{"formula": "orthorhombic ZnIn2TiN4", "sg": "Pmn2_1", "case": "Mg_In", "xc": "the study of a defect in HSE06 (with r2SCAN's lattice and size correction)", "HSE06 donor charge transition level below the conduction band minimum [eV]": 2.27, "HSE06 defect acceptor level above the VBM [eV]": 0.44, "deepest defect energy level above the VBM or below the CBM, whichever is closer (DFT-HSE06) [eV]": 0.44}
{"formula": "monoclinic Ag2ZnSiO4", "sg": "Pc", "case": "V_O", "xc": "the study of a defect in HSE06 (with r2SCAN+rVV10's lattice and size correction)", "HSE06 donor charge transition level below the conduction band minimum [eV]": 1.26, "HSE06 energy separation between the deepest anion vacancy level and the nearer band edge [eV]": 0.99}
{"formula": "tetragonal Li4MgGa2SnO8", "sg": "P4_32_12", "case": "H_i", "xc": "the study of a defect in HSE06 (with r2SCAN's lattice and size correction)", "HSE06 donor charge transition level below the conduction band minimum [eV]": 0.41, "HSE06 defect acceptor level above the VBM [eV]": 5.10, "deepest defect energy level above the VBM or below the CBM, whichever is closer (DFT-HSE06) [eV]": 0.41, "E_f(H_i⁺, EF = E_VBM) from HSE06 referenced to H2(g) [eV]": -2.44}
{"formula": "monoclinic Cs3Al3Sb4", "sg": "P2_1/c", "case": "V_Sb", "xc": "the study of a defect in HSE06 (with r2SCAN's lattice and size correction)", "HSE06 donor charge transition level below the conduction band minimum [eV]": 0.67, "HSE06 energy separation between the deepest anion vacancy level and the nearer band edge [eV]": 0.67}
{"formula": "LiAlGe2N4", "sg": "I-42m", "case": "N vacancy", "xc": "the study of a defect in HSE06 (with r2SCAN's lattice and size correction)", "HSE06 donor charge transition level below the conduction band minimum [eV]": 1.65, "HSE06 defect acceptor level above the VBM [eV]": 2.82, "HSE06 energy separation between the deepest anion vacancy level and the nearer band edge [eV]": 1.65}
{"formula": "tetragonal AgCu2TaTe4", "sg": "P-42m", "case": "H_i", "xc": "the study of a defect in HSE06 (with r2SCAN+rVV10's lattice and size correction)", "HSE06 donor charge transition level below the conduction band minimum [eV]": 1.42, "HSE06 defect acceptor level above the VBM [eV]": 0.72, "deepest defect energy level above the VBM or below the CBM, whichever is closer (DFT-HSE06) [eV]": 0.72, "E_f(H_i⁺, EF = E_VBM) from HSE06 referenced to H2(g) [eV]": 1.74}
{"formula": "wurtz-stannite CZSiS", "case": "Ni_Cu", "xc": "the study of a defect in HSE06 (with r2SCAN's lattice and size correction)", "HSE06 donor charge transition level below the conduction band minimum [eV]": 2.32, "HSE06 defect acceptor level above the VBM [eV]": 2.48, "deepest defect energy level above the VBM or below the CBM, whichever is closer (DFT-HSE06) [eV]": 0.40}
{"formula": "monoclinic cesium ditungstate", "sg": "P2_1/c", "case": "Ba_Cs", "xc": "the study of a defect in HSE06 (with r2SCAN's lattice and size correction)", "HSE06 donor charge transition level below the conduction band minimum [eV]": 0.49, "deepest defect energy level above the VBM or below the CBM, whichever is closer (DFT-HSE06) [eV]": 0.49}